First-principles data

ScTaAl2 (Pmn21), (100) surface, 3.8 Å film / BLYP / density of states within about 0.2 eV of the Fermi level 1.188 states/eV per atom
Zr2BC (R-3m), (10-10) surface, 5.8 Å film / PBE / surface energy 3.10 J/m²